Calculated properties

Crystal; Space group; Case; Method; Remark; Result
bixbyite In2O3; Ia-3; Al on In's site next to Si on In's site, charge +1, C1 symmetry, atom: the defect's Al, with 5 O as neighbours; DFT (r2SCAN); "the structure may be metastable in r2SCAN; the defect has a further local mode, which wasn't calculated"; "on-site force constant along the stiffest axis (all other atoms fixed) 19.2 eV/Å²; on-site force constant along the intermediate principal axis (all other atoms fixed) 17.1 eV/Å²; on-site IFC (softest axis, other atoms fixed) 12.2 eV/Å²"
silicon carbodiimide nitride; No. 41; nickel dopant on a silicon site; DD-RSH-CAM; this charge state isn't settled; "nearest-neighbour Ni–N distance, charge state +2 1.94 Å; displacement of Ni from the lattice site in charge state +2 0.30 Å; nearest-neighbour Ni–N distance, charge state +1 1.87 Å; displacement of Ni from the lattice site in charge state +1 0.32 Å; nearest-neighbour Ni–N distance, charge state 0 1.81 Å; displacement of Ni from the lattice site in charge state 0 0.15 Å"
SiH3N(CH3)2* → N(CH3)2* + SiH3* on Co-precovered, Si-terminated CoSi2(111) (5.4 Co/nm²); -; supercell area of 1.12 nm²; RPBE//rev-vdW-DF2; -; apparent activation energy relative to the gas-phase reactant -0.42 eV
divanadium nitride; No. 162; fluorine in an interstitial position, energetically preferred site, F with 6 V and 8 N neighbors; DFT (r2SCAN); -; "F Bader charge -0.86 e; F Bader volume 8.3 Å^3"
SiHI2 adsorbed on Ni-terminated δ-Ni2Si(100) (axes b < a < c) precovered with 5.7 CO per nm²; -; 1.05 nm² cell; RPBE//rev-vdW-DF2; "the same calculation in rev-vdW-DF2 missed its lab check on clean surfaces; the layer rearranges into a higher form than its reference, and a lower one may exist"; ΔE_f (vs. HI(g), SiH4(g), H2(g)) -1.45 eV
wurtzite ZnS with Cd on 33.3% of the cation sites; -; stress-free, one quasi-random Zn32Cd16S48 cell; DFT (PBEsol); not checked against measurements; "a-axis lattice parameter 3.892 Å; unit-cell edge c 6.373 Å"
amorphous 2:2:1 indium-gallium-zinc oxide; -; O atom (neighbours Ga at 1.81 Å (which has 4 O), Zn at 2.00 Å (5 O), In at 2.15 Å (6 O), In at 2.51 Å (6 O)), quenched sample no. 8, free of defects, convolved with a 1 eV broadening function, energies calibrated on the observed peak of ZnO; r²SCAN with a full core hole; "not checked against measurements; a learned potential made the glass"; "cross section at the 1st of 3 maxima in the O K-edge NEXAFS spectrum 0.90 Mb; oxygen K-edge photoabsorption cross section at peak 2 of 3 1.07 Mb; O K-edge XANES peak cross-section (peak 3 of 3) 0.65 Mb"
Ga vacancy with added H near the interface of amorphous SiO2 on β-Ga2O3(-201); -; depth 2.5 Å in β-Ga2O3 (from interface 1); hybrid DFT (HSE06); "one site in one model; a metastable level; this method missed its lab check"; Fermi-level position of the -1/-2 charge-state crossover above the β-Ga2O3 VBM 1.89 eV
rutile germanium dioxide; -; K_i migration, path: the lowest for long-range travel along one line, charge +1; DFT (r2SCAN); not checked against measurements; "migration energy E_m at ΔV/V_0 = -1.5% (hydrostatic) 0.272 eV; migration energy E_m at ΔV/V_0 = +1.5% (hydrostatic) 0.220 eV; migration energy at -2% biaxial strain in the (001) plane 0.297 eV; migration energy at +2% biaxial strain in the (001) plane 0.186 eV; activation energy for migration in the most favorable orientation, uniaxially stressed along [100] to -1% strain 0.226 eV; activation energy for migration in the most favorable orientation, uniaxially stressed along [100] to +1% strain 0.215 eV"
amorphous indium zinc oxide with an atomic In:Zn ratio of 1:5; -; "Zn atom (bonded to 4 O; 2.25 Å from the defect) at interstitial H (charge +1; as a hydroxyl; nearest metals Zn at 2.2 Å, Zn at 2.3 Å, Zn at 2.4 Å, Zn at 2.5 Å and Zn at 2.6 Å)"; DFT (r2SCAN); "not checked against measurements; a learned potential made the glass; without the cell's charged background, about 0.2 eV higher per unit of positive charge; with the core hole its sign may differ"; "initial-state Zn 1s core-level binding energy shift relative to the Zn average in the defect-free film 0.37 eV; ΔE_B(Zn 1s, initial state) with respect to the same site in the defect-free cell 0.29 eV"
individual Br atom on an unsupported graphene layer without defects; -; -; rev-vdW-DF2 on r²SCAN+rVV10 geometries; "barely checked against measurements; may not be converged"; "binding energy E_b at the lowest-energy site (with respect to the isolated atom, positive for binding) 0.86 eV; energy relative to ½ Br2, at its deepest site 0.37 eV"
gaseous IrO2I2; -; name: diiododioxoiridium; binary-encounter-Bethe (BEB) theory on G0W0 levels//ωB97X-D3(BJ); not checked against measurements; "total electron-impact ionization cross section at 10 eV 0.107 Å²; total electron-impact ionization cross section at 12 eV 1.27 Å²; total electron-impact ionization cross section at 15 eV 3.86 Å²; total electron-impact ionization cross section at 20 eV 8.15 Å²; total electron-impact ionization cross section at 30 eV 13.7 Å²; total electron-impact ionization cross section at 50 eV 17.7 Å²"
the reaction SiH4* + Br* → SiH3* + HBr* on Mo/Si-terminated tetragonal MoSi2(110); -; -; r²SCAN+rVV10//rev-vdW-DF2; "the same calculation in rev-vdW-DF2 missed its lab check; the top lies below the separated reactants or products"; activation energy relative to the separately adsorbed reactants 1.33 eV
reaction Hf(MeCp)* → Hf* + (MeCp)* on Si-terminated HfSi(210) (axes b < c < a); -; -; RPBE//rev-vdW-DF2; a much lower path may exist; activation energy (E_a) relative to the adsorbed reactant state 2.21 eV
zincblende gallium antimonide; -; oxygen dopant on an antimony site, charge +1, C3v symmetry, local vibrational mode: the highest of 3, 2-fold degenerate; RPBE at r²SCAN's lattice; -; harmonic frequency calculated in the 64-atom host supercell with one k-point 353 cm-1
amorphous Ga2O3; -; "Ga atom (bonded to 4 O; 3.59 Å from the defect) at an O vacancy holding two H (charge +2; as one H on metal and a hydroxyl; the missing O was bonded to 3 Ga; nearest metals Ga at 1.7 Å, Ga at 2.1 Å, Ga at 2.9 Å, Ga at 3.3 Å and Ga at 3.4 Å)"; DFT (r2SCAN); "such values missed their lab check; a learned potential made the glass"; "⁷¹Ga quadrupolar coupling constant C_Q -12.0 MHz; EFG tensor asymmetry 0.68"